Computed values

SnCdTlKS4 [I222]; r2SCAN; Debye temperature Θ_D from the average sound velocity 194.4 K
In3Al2As2Sb3 [Cm], +1% biaxial strain in the (001) plane; HSE06; calculated energy gap 0.77 eV
ZnPt6Fe [P4/mmm]; MACE-MPA-0 (machine-learned potential); lowest ω_opt(Γ) (< 0 if imaginary) 77.02 cm-1
Mn2GeAl [P4/mmm]; optB86b-vdW; electronic density of states near the Fermi level (within about 0.2 eV) 1.080 states/eV per atom; average Fermi velocity 2.337 10⁵ m/s; spin polarization around the Fermi energy -80.29 %; max. atomic spin moment m_s 1.305 μ_B